First-principles data

| Compound | Space group | Functional | Remark | net magnetic moment μ [μB per atom] |
|---|---|---|---|---|
| Ag2CrSi | I4/mmm | r²SCAN | - | 0.00 |
| Te2S3 | P1 | r2SCAN+rVV10 | - | 0.00 |
| Ti4Ta2C5 | C2/m | r²SCAN | - | 0.00 |
| InB | R-3m | r²SCAN | - | 0.00 |
| BaMg3O4 | Pmmn | r²SCAN | - | 0.00 |
| Ni3SnO5 | Pc | r2SCAN+U+rVV10 | - | 0.22 |
| PtHfTeSe6 | P21/m | r2SCAN+rVV10 | - | 0.00 |
| PrCo2Al8 | Pbam | r²SCAN | 4f moments left out | 0.00 |
| rubidium metaphosphate | C2/c | r²SCAN | - | 0.00 |
| Sr2Zn2TiN4 | P21/m | r²SCAN | - | 0.00 |
| Ti2TaVN6 | P4mm | r²SCAN | the magnetic order is undecided | 0.03 |
| FeIn2Al2O6N | P63mc | r2SCAN+U | - | 0.00 |
| BeSi(AsO4)2 | P-4 | r²SCAN | - | 0.00 |
| CrRuAl3 | P4mm | r²SCAN | - | 0.00 |
| Te2Se | P63mc | r2SCAN+rVV10 | - | 0.00 |
| BaAs2O6 | Fd-3m | r²SCAN | - | 0.00 |